r2SCAN+rVV10 run on AlN(0001) with 0.75 F per top-layer Al atom, surface F atom (bonded to Al; 0.1 Å below the adsorbate-free surface's top heavy atom; one of 4 alike) beside intact adsorbed H2S, coverage 1.00 per nm² (remark: the slab has an unscreened polarization field; a bond of the surface opens) finished: bond length F-Al = 1.67 Å